Formula, Space group, Functional, Enthalpy of formation [eV per atom]
Ga2NaH7, R-3c, r2SCAN meta-GGA, -0.04